Simulation summary

When Pd2 Pt8 Zr1 [C2/m] is calculated with r2SCAN, the mean Bader charge (Zr) is 1.96 e, the mean Bader charge (Pd) is 0.11 e and the mean Bader charge (Pt) is -0.27 e.

We ran r2SCAN on Cs3 F9 Pb2 Sr1 [P-3m1] and found that its mean Bader charge (Cs) is 0.92 e, its mean Bader charge (Sr) is 1.69 e, its mean Bader charge (Pb) is 1.58 e and its mean Bader charge (F) is -0.84 e.

When MnRh3Al4 [Pmmm] is calculated with r2SCAN, the mean Bader charge (Mn) is -0.53 e, the mean Bader charge (Rh) is -2.29 e and the mean Bader charge (Al) is 1.85 e.

We ran r2SCAN+rVV10 on scandium monoselenide [Cmcm] and found that its mean Bader charge (Sc) is 1.53 e and its mean Bader charge (Se) is -1.53 e.